DFT results

Calculations on a nearest-neighbor Ga_In–V_In pair in c-In2O3 (6-fold O-coordinated In site (mean distance 2.19 Å) and 6-fold O-coordinated In site (mean distance 2.19 Å), total magnetic moment 1 μB for q = -2 and 0 μB for q = -3, metastable configuration for q = -3) with DD-r²SCAN + one-dimensional multiphonon theory with HSE06 coupling (remark: one charge is never the lowest (negative U); such values missed their lab check badly, and real capture can be far faster) yield a direct non-radiative multiphonon capture cross-section for electrons at 300 K, defect initially in charge state -2 of 1.3e-17 cm².
Calculations on Mo on Al's site in α-Al2O3 (space group R-3c) (charge +1, spin 1, about C1 symmetry, nucleus: Al with 6 O at 1.85 to 1.97 Å, 3.27 Å from the atom with the most spin) with HSE06 yield a ²⁷Al quadrupolar coupling constant of 1.56 MHz, a η_EFG of 0.51, an atomic spin population (Voronoi partitioning) of 0.004 electrons, a s-orbital spin population in the atom's PAW sphere of 0.001 electrons, a local p-channel spin population (PAW-sphere projection) of 0.002 electrons and a Nd↑ − Nd↓ in the atom's PAW sphere of 0.001 electrons.
With transition-state theory with Eckart tunneling on ωB97M-V//ωB97X-D3(BJ), we obtain for the gas-phase reaction MoO2(acac)2 + SiH3NHSiH3 → MoO(N(SiH3)2)(acac)2(OH) (second reactant: a molecular model of an imide bridge; surface modeled: silicon nitride; acac: acetylacetonate) (remark: not checked against measurements; part of the path wasn't followed, so the barrier may be higher) a log₁₀ of the rate coefficient in cm³ molecule⁻¹ s⁻¹ at 100 °C in the high-pressure limit of -33.6, a log₁₀ of the rate coefficient in cm³ molecule⁻¹ s⁻¹ at 200 °C in the high-pressure limit of -30.1, a log₁₀ of the rate coefficient in cm³ molecule⁻¹ s⁻¹ at 300 °C in the high-pressure limit of -27.8 and a log₁₀ of the rate coefficient in cm³ molecule⁻¹ s⁻¹ at 400 °C in the high-pressure limit of -26.0.
With LAK on r²SCAN geometries, we obtain for an In atom (neighbours O at 2.05, 2.09, 2.11 and 2.11 Å; nearest metal Ga at 3.18 Å; 4.82 Å from the defect) at an O vacancy holding one H (charge 0; as H on metal; the missing O was bonded to 1 In and 2 Ga; nearest metals Ga at 1.8 Å, In at 2.2 Å, Ga at 2.3 Å, Ga at 3.3 Å and Ga at 3.7 Å) in amorphous indium-gallium oxide (1:2 In:Ga) (remark: a learned potential made the glass; this form is never the stable one in HSE06) a s-orbital spin population in the atom's PAW sphere of 0.001 electrons, a l = 1 projected spin population in the atom's PAW augmentation sphere of 0.005 electrons and an atomic d spin population ρd within the PAW radius of 0.007 electrons.
Calculations on an In atom (bonded to 6 O; 3.85 Å from the defect) at interstitial H (charge -1; as H on metal; nearest metals In at 1.8 Å, In at 1.9 Å, In at 2.9 Å, In at 3.0 Å and Ga at 3.7 Å) in amorphous indium-gallium oxide (2:1 In:Ga) with r2SCAN (remark: such values missed their lab check, which had only other elements; a learned potential made the glass; usually not the lowest form at this charge) yield a ¹¹⁵In nuclear quadrupole coupling constant (C_Q) of 190 MHz and a quadrupolar asymmetry of 0.20.
Calculations on an O atom (neighbours Ga at 1.94 Å (which has 5 O), Zn at 2.09 Å (4 O), In at 2.23 Å (6 O), In at 2.38 Å (6 O)) in amorphous 1:2:1 indium-gallium-zinc oxide (defect-free quenched configuration #7, spectral broadening 1 eV, measured ZnO peak used as the energy calibration standard) with LAK with a full core hole on r²SCAN geometries (remark: such values missed their lab check; a learned potential made the glass) yield an E_onset (O K-edge, σ = 0.25 Mb) of 531.73 eV, a centre of gravity of the oxygen K-edge X-ray absorption spectrum over 528–548 eV of 538.53 eV, a photon energy of the 1st of 3 absorption maxima at the oxygen K edge of 533.6 eV, an energy of the 2nd of 3 peaks in the O K-edge XANES of 538.0 eV and an O K-edge absorption peak energy (3rd of 3 peaks) of 540.3 eV.
With r2SCAN, we obtain for an O atom (neighbours Ga at 1.84 Å (which has 4 O), Ga at 1.95 Å (3 O), Zn at 2.03 Å (4 O), Zn at 2.38 Å (5 O); 3.26 Å from the defect) at an O vacancy (charge 0; the missing O was bonded to 2 Ga and 1 Zn; nearest metals Ga at 1.5 Å, Ga at 1.5 Å, Zn at 2.3 Å, Ga at 2.9 Å and Ga at 3.3 Å) in amorphous gallium-zinc oxide (2:1 Ga:Zn) (remark: not checked against measurements; a learned potential made the glass; with the core hole its sign may differ) an initial-state O 1s binding energy relative to the average for oxygen in the defect-free film of 0.10 eV and an initial-state chemical shift of the O 1s XPS binding energy from the same atom's defect-free value of -0.18 eV.
Calculations on O on N's site next to interstitial H in BN (space group F-43m) (charge +1, spin 1/2, about C3v symmetry, nucleus: O with 1 H at 1.14 Å and 3 B at 1.58 Å, part of the defect, 1.14 Å from the atom with the most spin) with PBEsol on HSE06 geometries (remark: this charge is never the stable one) yield an isotropic ¹⁷O HFCC of -163 MHz, a uniaxial hyperfine constant b of the oxygen-17 nucleus (A∥ = a + 2b) of -38.4 MHz, a ¹⁷O nuclear quadrupole coupling e²Qq/h of 2.33 MHz and an atomic spin population (Voronoi partitioning) of 0.208 electrons.
Calculations on an In atom (neighbours O at 2.05, 2.11, 2.15 and 2.18 Å; H at 1.77 Å; nearest metal Zn at 3.18 Å; 1.77 Å from the defect) at interstitial H (charge -1; as H on metal; nearest metals In at 1.8 Å, In at 2.0 Å, Zn at 2.5 Å, Zn at 2.7 Å and In at 2.9 Å) in amorphous 5:1:3 indium-gallium-zinc oxide with r2SCAN (remark: not checked against measurements; a learned potential made the glass; usually not the lowest form at this charge; without the cell's charged background, about 0.2 eV higher per unit of positive charge; with the core hole its sign may differ) yield an initial-state In 1s binding energy relative to the average for indium in the defect-free film of -0.34 eV and an initial-state chemical shift of the In 1s XPS binding energy from the same atom's defect-free value of -0.31 eV.
With rev-vdW-DF2, we obtain for Ru(MeCp)2 adsorbed on Ru(0001) precovered with 10.1 H per nm² (surface cell area 1.59 nm²) (remark: this method missed its lab check on clean surfaces; the search may have missed a lower arrangement of the layer) an E_ads (negative if bound) of -1.11 eV and an adsorption energy relative to that on the clean surface (positive = destabilized) of 0.18 eV.
With ωB97M-V/SMD//B3LYP-D4, we obtain for F⁻ attack on a SiH2F-GeH3 cluster representing SiGe with Si–Ge bond rupture in aqueous medium (associative attack at 1 molar etchant, with 3 more water molecules included explicitly) (remark: this method missed its lab check; no saddle was found, so a constrained structure stands in for it) an electronic energy of the third transition state (formation of the Si–O bond) with respect to the isolated reactants of -25.3 kJ/mol.
With B3LYP-D4/C-PCM, we obtain for the intermediate in the aqueous cleavage of the Si-O bond of Si(OSi(OH)3)(OH)2-OSi(OH)3 (a cluster model of SiO2) by water (helped by H3PO4) (3 further explicit waters, etchant at 1 mol/L, associative path; at this point: adduct) a Si–O(leaving group) distance of 1.643 angstrom.